Computed values

According to ωB97M-V/SMD//B3LYP-D4, the second intermediate in the aqueous cleavage of the Ti-N bond of TiF3-NHTi(OH)3 (a cluster model of the oxidised surface of a nitride of Ti) by HF with H3O⁺ (3 further explicit waters, etchant at 1 mol/L, its parts already together, a path on which the metal first binds the new group; at this point: with the bond whole and a new group other than water on the metal) has a Ti-N Wiberg bond order (bond to the leaving group) of 0.63, an intrinsic atomic orbital charge on the central Ti of 1.64 e, an intrinsic atomic orbital charge on the leaving N of -0.90 e and a Ti-O Wiberg bond order (new bond) of 0.29.
According to ωB97M-V/SMD//B3LYP-D4, the third transition state in the aqueous cleavage of the Ti-N bond of Ti(OH)3-NHTi(OH)3 (a cluster model of the oxidised surface of a nitride of Ti) by H2PO4⁻ (3 further explicit waters, etchant at 1 mol/L, a path on which the metal first binds the new group; at this point: Ti-N breaks) has a Ti-N Wiberg bond order (bond to the leaving group) of 0.05, an intrinsic atomic orbital charge on the central Ti of 1.47 e and an intrinsic atomic orbital charge on the leaving N of -0.91 e.